DFT results

| crystal | case | theory | valence band maximum below the vacuum level [eV] |
|---|---|---|---|
| Sn2ZrPtS4Se4 | neutral Sn vacancy in a sheet, 36-atom cell | DFT (PBEsol) | 5.77 |